[HSE06] Ag2In (space group C2/c): electronic DOS in a window of about ±0.2 eV centered on the Fermi energy = 0.261 states/eV per atom